r2SCAN+rVV10 gives La4Sb2O [P21/m] a DOS at E_F with SOC of 0.59 per eV per atom.
DFT-r2SCAN predicts that SnZn4Ag [F-43m] has a DOS at E_F with SOC of 0.27 per eV per atom.
DFT-r2SCAN predicts that Ga4Pd3IrCa2 [P-4m2] has a DOS at E_F with SOC of 0.40 per eV per atom.
DFT-r2SCAN predicts that Hf2Au6Zn [C2/m] has a DOS at E_F with SOC of 0.34 per eV per atom.
DFT-r2SCAN gives AuCuZrMg [F-43m] a DOS at E_F with SOC of 0.43 per eV per atom.
DFT-r2SCAN predicts that TaTi2Ge6 [C222] has a DOS at E_F with SOC of 0.31 per eV per atom.
DFT-r2SCAN gives ZnAu5Cu4 [P4/mmm] a DOS at E_F with SOC of 0.29 per eV per atom.
r2SCAN+rVV10 predicts that W3Te4 [R-3] has a DOS at E_F with SOC of 0.34 per eV per atom.
DFT-r2SCAN predicts that Au2La2Ca [P4/mbm] has a DOS at E_F with SOC of 1.20 per eV per atom.
DFT-r2SCAN gives Mg5Au3Sn [P63/mcm] a DOS at E_F with SOC of 0.28 per eV per atom.
r2SCAN+rVV10 gives RuAuTe4 [P2/m] a DOS at E_F with SOC of 0.38 per eV per atom.
r2SCAN+rVV10 gives Bi4Pd3Ca2 [I4/mmm] a DOS at E_F with SOC of 0.40 per eV per atom.